{"formula": "epsilon-tantalum mononitride", "sg": "#189", "xc": "HSE06+SOC", "σa/τ (undoped, 300 K) [×10¹⁸ per Ω m s]": 220, "σa/τ (undoped, 600 K) [×10¹⁸ per Ω m s]": 220, "σa/τ (undoped, 900 K) [×10¹⁸ per Ω m s]": 220, "undoped electrical conductivity over relaxation time along the c axis at 300 K [×10¹⁸ per Ω m s]": 200, "undoped electrical conductivity over relaxation time along the c axis at 600 K [×10¹⁸ per Ω m s]": 210, "undoped electrical conductivity over relaxation time along the c axis at 900 K [×10¹⁸ per Ω m s]": 210}